DFT results

r²SCAN on HSE06 geometries run on rutile SnO2 in P42/mnm, Ga on Sn's site, charge +1, spin 1, about C2v symmetry, nucleus: Sn with 6 O at 2.02 to 2.19 Å, 2.19 Å from the atom with the most spin, mean of 2 alike (remark: the isotropic part lacks core polarization) finished: isotropic ¹¹⁹Sn hyperfine coupling a = 62.0 MHz, axial ¹¹⁹Sn hyperfine coupling b (A∥ = a + 2b) = 3.01 MHz